Calculated properties

HSE06 run on BaCu2HfSe4 (space group I222), (001) surface, 8.5 Å film finished: theoretical band gap = 3.1 eV